Computed values

| Compound | Symmetry | expt. | Method | Remark | Result |
|---|---|---|---|---|---|
| orthorhombic FeO₃Y | - | saturation magnetisation 0.011 T (300 K, weak ferromagnet, canted sublattices) | GGA-PBEsol | - | largest atomic moment 3.44 μB; magnetisation 0.00 T; lead of parallel spins over the best other order -81 meV per magnetic atom |
| Sb₇Se₁₇Ti₄ | P3 | - | r²SCAN+D4 | the magnetic order is undecided | largest atomic moment 0.44 μB; magnetisation 0.04 T; size of the spin polarisation at Fermi level 20 %; lead of parallel spins over the best other order 0.0 meV per magnetic atom |
| FePt₂Ti | Pmmn | - | r²SCAN | - | largest atomic moment 3.16 μB; magnetisation 0.59 T; size of the spin polarisation at Fermi level 35 %; lead of parallel spins over the best other order 61 meV per magnetic atom |
| Ba₄Mn₂O₇ | Cmce | - | r²SCAN | - | largest atomic moment 3.10 μB; magnetisation 0.00 T; lead of parallel spins over the best other order -34 meV per magnetic atom |